DFT results

Q: What does DFT-HSE06 give for the Ta-Al compound Ta4Al (I4/m, No. 87)?
A: The volume is 17.9 A^3/atom.